Computed values

Formula & System & Method & Remark & Isotropic hyperfine constant A_iso of ¹¹⁵In [MHz] & Smallest-magnitude eigenvalue of the In-115 hyperfine matrix [MHz] & Intermediate-magnitude principal value of the ¹¹⁵In hyperfine tensor [MHz] & ¹¹⁵In A-tensor principal value (largest by absolute value) [MHz] \\
\hline
amorphous InGaZnO4 of low density (5.53 g/cm³) & In atom (neighbours O at 2.10, 2.15, 2.26 and 2.49 Å; H at 2.44 Å; nearest metal Zn at 2.72 Å; 2.27 Å from the defect) with the most spin in its sphere at an O vacancy holding one H (charge 0; as H on metal; the missing O was bonded to 1 In, 1 Ga and 1 Zn; nearest metals Ga at 1.7 Å, Zn at 2.2 Å, In at 2.3 Å, Ga at 2.8 Å and Ga at 3.3 Å) & LAK on r2SCAN geometries & not checked against measurements; a learned potential made the glass; it may ionize in a larger cell; the isotropic part lacks core polarization; this form is never the stable one in HSE06 & 7401 & 7336 & 7338 & 7529 \\